First-principles data

Within r2SCAN+rVV10, the reaction Ge (adatom) + Ga (top layer) → Ge (top layer) + Ga (adatom) (an adatom's exchange into the top layer) on clean GaN (10-10) (1.32 nm² supercell) (remark: not checked against measurements) is found to have a ΔE_rxn of -0.48 eV.

Within LC-ωPBE-D3(BJ)/SMD//B3LYP-D4, silicon–oxygen bond rupture by the combined action of HF and HCl in water for the Si(OSiH3)2(CH3)–OSiH3 cluster representing a low-k organosilicate (explicit solvation by 3 extra waters, 1 molar etchant in preassociated form, associative channel) (remark: this method missed its lab check; in ωB97M-V/SMD it lies below a neighboring minimum, so is no barrier from that side) is found to have a free energy of the second transition state (Si–O bond breaking) relative to the isolated reactants at 25 °C of 58.6 kJ/mol.

WF6 on clean monoclinic HfO2(001) (coverage 0.95 per nm², reacted: split into WOF5 (with O from the surface, on Hf) and F (on Hf), 1 W-F bond opened) was studied in RPBE-D3//r2SCAN+rVV10 (remark: not checked against measurements; the surface is metastable, as it has a lower form; other products may be lower), where its energy change on reactive adsorption of the gas-phase molecule (negative if exothermic) equals -2.97 eV.

the aqueous cleavage of the Zn-O bond of Zn(OH)(H2O)2-OZn(OH)(H2O)2 (a cluster model of an oxide of In, Ga, Zn or Sn, such as IGZO or ITO) by oxalic acid (with 3 extra explicit water molecules and 1 M etchant, route where the new group first attaches to the metal) was studied in LC-ωPBE-D3(BJ)/SMD//B3LYP-D4 (remark: this method missed its lab check; includes the metal's uptake of water; the metal may hold too few waters; forms with a further bridge, which can be much lower, were left out), where its ΔGRC relative to isolated reactants (T = 25 °C) equals -76.0 kJ/mol, its activation free energy from the separated reactants to the first transition state (Zn–O bond formation) at 25 °C equals -59.7 kJ/mol, its Gibbs free energy of the first intermediate (bond intact, new non-water ligand on the metal) relative to the separated reactants at 25 °C equals -77.8 kJ/mol, its ΔG(separated reactants → transition state 2) for forming the Zn–O bond at 25 °C equals -71.1 kJ/mol, its second-intermediate free energy referenced to the free reactants (bond not yet broken, entering group other than water bonded to the metal, 25 °C) equals -93.7 kJ/mol and its Gibbs energy ΔG of the Zn–O bond-breaking transition state TS3 at 25 °C referenced to infinitely separated reactants equals -71.5 kJ/mol.

Within optB88-vdW//rev-vdW-DF2, SiHCl3* on CoSi2(111) (Si-terminated) with 9.0 Cl per nm² pre-adsorbed (supercell area of 1.12 nm²) (remark: the same calculation in rev-vdW-DF2 missed its lab check on clean surfaces; the surface itself rearranges; may include a further rebuilding of the surface) is found to have an adsorption energy E_ads (negative = bound) of -0.43 eV and a weakening of adsorption relative to the clean surface (positive if weaker) of 0.07 eV.

Within CCSD(T) with measured sublimation enthalpies, the reaction 1/2 [RuCl2(CO)3]2(g) + 1/2 Si2H6(g) → Ru(s) + SiCl2(g) + 3 CO(g) + 3/2 H2(g) is found to have a 298 K reaction enthalpy of 1.99 eV.

the dissociation of adsorbed SiH3I into adsorbed SiH2I and H on the Si/Ti-terminated Ti5Si3(0001) surface was studied in harmonic transition-state theory on optB88-vdW//rev-vdW-DF2 (remark: the same calculation in rev-vdW-DF2 missed its lab check on barriers; the program warned about an electronic state; an adsorbate has partly split; the barrier may be too low, as DFT didn't follow the whole path; it probably has a faster way to split), where its decadic logarithm of the forward rate coefficient in s⁻¹ at 200 °C equals 9.5, its decadic logarithm of the forward rate coefficient in s⁻¹ at 300 °C equals 10.2 and its decadic logarithm of the forward rate coefficient in s⁻¹ at 400 °C equals 10.7.

aqueous [In(CH4N2S)(H2O)5]³⁺ (octahedral, singlet, ligand bound by 1 S; ligand, in any protonation state: thiourea) was studied in ωB97M-V/SMD//B3LYP-D4 with no outer waters, where its IAO net charge q(In) equals 1.54 e, its intrinsic atomic orbital charge on the thiourea ligand equals 0.52 e, its average H2O ligand charge (IAO) equals 0.19 e and its charge of the most positive hydrogen atom in the intrinsic atomic orbital basis equals 0.446 e.

the aqueous oxidation of the Ga-Sb bond of GaCl2(H2O)-SbH2 (a cluster model of GaSb) by Br2 (3 further explicit waters, etchant at 1 mol/L, multistep oxidation) was studied in ωB97M-V/SMD//B3LYP-D4 (remark: this method missed its lab check; no saddle was found, so a constrained structure stands in for it; includes the metal's uptake of water; the metal may hold too few waters), where its ΔG(separated reactants → transition state 2) for forming the Sb–Br bond at 25 °C equals -144.0 kJ/mol.

the gas-phase dissociative electron attachment e⁻ + TiCpCl2 → TiCpCl + Cl⁻ was studied in PBE0-D3(BJ)//ωB97X-D3(BJ) (remark: not checked against measurements), where its 0 K thermochemical limit for the reaction equals 0.89 eV.

Within r2SCAN ΔSCF on r2SCAN+rVV10 geometries, a surface Mg atom (bonded to 5 O, and to N of the adsorbate; level with the adsorbate-free surface's top heavy atom) beside reacted trisilylamine (rearranged) on pristine MgO(100) (adsorbate coverage of 0.71 per nm²) (remark: its lab check passed, but had no case like this; its calibration, in a metal, may not carry over; other products may be lower) is found to have a Mg 2p3/2 binding energy (referenced to the vacuum level of the adsorbate-free surface, calibrated to one measured line) of 53.48 eV.

Within RPBE//r2SCAN+rVV10, the etch step *Ga + *OH + HF(g) + HF(g) → *Ga-F + HF(g) + H2O(g) (HF turning OH into H2O, with a second HF as the proton's relay) on OH- and H-covered (10-10) face of GaN (one OH on each topmost gallium, one H on each topmost nitrogen) (cell area 0.99 nm²) (remark: not checked against measurements) is found to have a ΔE_rxn with reactants and products at infinite separation of -0.32 eV, an E(adsorbed products) − E(separated reactants) of -0.47 eV and a total desorption energy of the two gaseous products of 0.15 eV.

Within r2SCAN, Mg on Al's site at the threading mixed (a+c) dislocation in AlN (P63mc) (Burgers vector 1/3⟨11-23⟩, line along [0001], glide plane (1-100), lowest core structure found, one defect per 10.0 Å of line) (remark: not checked against measurements) is found to have an ε(+1/-1) − E_VBM,bulk at the core of 1.34 eV and a 0/-1 charge-state transition energy in the bulk crystal, away from the dislocation, referenced to the bulk valence band edge of 0.30 eV.

A Cl atom (bonded to 3 Mo of the surface; one of 2 alike) of the adsorbed product of the step TiCl3* → TiCl2* + Cl* (earlier: TiCl4 dissociates at its bond to Cl) on clean (110) surface of molybdenum (adsorbate coverage of 0.89 per nm²) was studied in RPBE ΔSCF on r2SCAN+rVV10 geometries (remark: not checked against measurements; the product may have lower forms), where its ΔEB(Cl 2p3/2) relative to Ti-bonded Cl in TiCl4 gas with the surface's pre-adsorption work function added equals -2.08 eV.

Al_i migration in TaC (Fm-3m) was studied in RPBE on r2SCAN geometries (remark: not checked against measurements), where its 3D migration barrier equals 2.36 eV and its E_sol of Al at the highest saddle point (μ_Al = E_bulk) equals 10.35 eV.

A Si atom (bonded to 2 O at 1.61 to 1.65 Å and 2 N at 1.72 to 1.76 Å; 0.4 Å into the amorphous SiO2 from the interface) in a stack of atomistic model 2 of a layer of SiO2 on top of Si3N4 was studied in HSE06 ΔSCF (remark: atoms' shifts narrowly missed their lab check; one small model of the interface; the frozen core made Si's shifts 12% too large in test molecules; includes this model's interface dipole), where its Si 2p core-level shift with respect to the mean binding energy in the a-Si3N4 interior equals 1.02 eV.

The band of the twist of NH2 bonded to Hf and Si (mixed with the rock of NH2 bonded to Hf and Si; 2 modes per cell) at the reacting site after the step N-H* + Hf(OMe)4 → N-Hf(OMe)3* + MeOH on β-Si3N4(0001) (NH2: 6.0 nm⁻², NH: 6.0 nm⁻²) (1.5 nm² surface cell) was studied in r2SCAN+rVV10 (remark: such values missed their lab check in r2SCAN+rVV10; the product may have lower forms), where its lowest harmonic frequency in the band equals 940 1/cm and its ν̃_harm of the band's highest-wavenumber component equals 956 1/cm.

non-polar orthorhombic HfO2 (space group Pbcn) co-doped with 6.25 cat.% In and 6.25 cat.% Ta (zero stress, one Hf28In2Ta2O64 special quasirandom structure (SQS)) was studied in HSE06 on r2SCAN+rVV10 geometries (remark: not checked against measurements), where its total energy relative to the ferroelectric orthorhombic phase (Pca21) equals -23.1 meV per formula unit.

Within r2SCAN with half a core hole, an O atom (neighbours Zn at 1.87 Å (which has 3 O), In at 2.09 Å (5 O), In at 2.10 Å (5 O)) in amorphous InGaZnO4 with a low mass density of 4.75 g cm⁻³ (quenched structure 4, no defects, broadening of 1 eV, energy axis shifted so the ZnO peak matches experiment) (remark: not checked against measurements; a learned potential made the glass) is found to have an O K-edge XAS peak cross-section (1st of 5 peaks) of 0.86 Mb, a σ_abs at O K-edge peak 2 of 5 of 0.88 Mb, an O K-edge NEXAFS cross section at the 3rd of 5 maxima of 0.67 Mb, a maximum cross-section of the 4th of 5 peaks in the O K-edge absorption spectrum of 0.74 Mb and a maximum cross-section of the 5th of 5 peaks in the O K-edge absorption spectrum of 0.75 Mb.

Within ωB97M-V/SMD//B3LYP-D4, the first intermediate along the reaction coordinate for breaking the Si-N bond of Si(NH2)3-N(SiH3)2 (a cluster representing silicon nitride) with H2PO4⁻ in aqueous medium (3 further explicit waters, etchant at 1 mol/L, associative path; at this point: adduct) is found to have a bond order (Wiberg) of the Si–N linkage to the departing fragment of 0.61, a charge of the central Si in Knizia's intrinsic atomic orbital scheme of 1.71 e, an IAO charge q(N) of the leaving atom of -1.33 e and a Wiberg bond index of the newly formed Si–O bond of 0.61.

Within r2SCAN+rVV10, the etch step CH3F(g) → CH3 (on 1 O) + F (on 1 Sn) (CH3F breaking its C-F bond) on bare rutile SnO2(110) (1.29 nm² cell) (remark: sensitive to the slab's thickness) is found to have a scissile F–C bond length in the transition structure of 2.10 Å and a lower bound on the imaginary frequency of the transition state of 501 1/cm.

the second transition state in the aqueous cleavage of the Si-N bond of Si(NHSiH3)(NH2)2-NH2 (a cluster model of silicon nitride) by water (3 further explicit waters, in pure water, associative path; at this point: H transfer) was studied in ωB97M-V/SMD//B3LYP-D4, where its bond order (Wiberg) of the Si–N linkage to the departing fragment equals 0.57, its charge of the central Si in Knizia's intrinsic atomic orbital scheme equals 1.73 e and its IAO charge q(N) of the leaving atom equals -0.86 e.

Within HSE06 (relaxed in HSE06), substitutional N at the O site in a-InGaZnO with In:Ga:Zn = 2:1:2 (on the oxygen site formerly bound to gallium at 1.94 Å, zinc at 1.98 and 1.99 Å and indium at 2.22 Å, Fermi energy at the conduction band edge, with respect to ½N2 and ½O2) (remark: a learned potential made the glass; not checked against measurements, and a related check on crystals missed; one site in one model) is found to have a formation energy in charge state -1 of 3.98 eV.

the gas-phase dissociative ionization e⁻ + BMe2Cl → BMeCl + CH3⁺ + 2 e⁻ was studied in r2SCAN-D4//ωB97X-D3(BJ) (remark: not checked against measurements), where its 0 K thermochemical limit for the reaction equals 14.28 eV.

A Ti atom (bonded to 5 N at 1.99 to 2.25 Å and 1 O at 2.06 Å; bonded to the added N; in the electrode's outer plane) at interstitial N (1.2 Å outside the electrode's outer plane) in a stack of TiN(001)–amorphous HfO2–TiN(001) junction with O added at an areal density of 5.2 nm⁻² was studied in r2SCAN ΔSCF (remark: atoms' shifts narrowly missed their lab check; one small model of the interface; the stack has a lower, rebuilt form; includes a wider rearrangement of the stack), where its Ti 2p3/2 BE (vs. EF, calibrated to one measured line) equals 455.73 eV and its EB(Ti 2p) − mean EB(Ti 2p, defect-free electrode interior) equals 0.67 eV.

the gas-phase dissociation Ge(O)Me2 → GeMe2 + O was studied in ωB97M-V//ωB97X-D3(BJ) (remark: not checked against measurements; a structure keeps a stray imaginary mode), where its bond dissociation energy (BDE) at 0 K equals 4.66 eV.

A Ga atom (bonded to 4 O at 1.83 to 1.95 Å) in a-In-Ga-O (cation ratio In:Ga = 1:5) (quenched structure 2, no defects) was studied in r2SCAN with semicore states (remark: such values missed their lab check; a learned potential made the glass), where its ⁷¹Ga quadrupolar coupling constant C_Q equals 23.5 MHz.

Within HSE06, Cu_Ti in anatase TiO2 (charge +2, spin 5/2, about Cs symmetry, nucleus: O with 3 Ti at 1.91 to 2.03 Å, 3.88 Å from the atom with the most spin, mean of 2 alike) (remark: a lower, rearranged state exists) is found to have an oxygen-17 hyperfine interaction tensor eigenvalue closest to zero of -0.46 MHz, a ¹⁷O A-tensor eigenvalue of intermediate magnitude of -0.95 MHz, a ¹⁷O HFC principal value Aii (greatest in magnitude) of -5.57 MHz and a core spin-polarisation contribution to A_iso(¹⁷O) of 1.49 MHz.

Within rev-vdW-DF2, the band of the antisymmetric Hf-Cl stretch of Cl bonded to Hf (mixed with the torsion of OH bonded to Si; one mode per cell) at the reacting site after the step O-H* + HfCl4 → O-HfCl3* + HCl on a-SiO2 with 4.1 surface OH sites per nm² (1.5 nm² surface cell) (remark: one small patch, and a learned potential made the glass; the product may have lower forms) is found to have an average length of the stretching bonds of 2.395 Å.

Within r2SCAN+rVV10, polar Pca2₁ ZrO2 with cation-site fractions of 6.25% Y and 6.25% Ta (zero stress, single Zr28Y2Ta2O64 SQS, single domain, axis 1 ∥ long axis, axis 3 ∥ P (fluorite reference)) is found to have a frozen-ion piezoelectric constant e33 of 0.65 C/m², an ion-relaxation contribution to e33 of -2.35 C/m² and a frozen-ion elastic constant C33 of 423 GPa.

Within PBE0-D3(BJ) on r2SCAN+rVV10 geometries, the reaction Si-OH + H2 → Si-H + H2O of one molecule with one Si-OH bond in amorphous SiO2 network averaging 1/6 OH group per Si atom (model stoichiometry Si36O75H6) (attack at Si 4-fold coordinated by O, leaving O linked to 1 H and 1 Si with a 118° bond angle, one 1.6 Å bond chosen for low product energy) (remark: the same calculation in r2SCAN+rVV10 missed its lab check on reaction energies; the glass is a bond-switching model) is found to have a reaction energy ΔE (from the isolated molecule and bare glass, byproduct released as gas, negative if favorable) of 0.84 eV.

Within r2SCAN+rVV10, the etch step (*Si)2(*SiCl)SiCl + Cl(g) → (*Si)(*SiCl)SiCl2 + *Si• (Cl• breaking the Si-Si back bond) on Si(100)-(2×1) slab fully Cl-capped at the dimers, one Cl per dimer atom (1.18 nm² supercell) (remark: without the halogen atom's spin-orbit coupling) is found to have a ZPE contribution to the adsorption energy of the unreacted adsorbed state of 0.01 eV.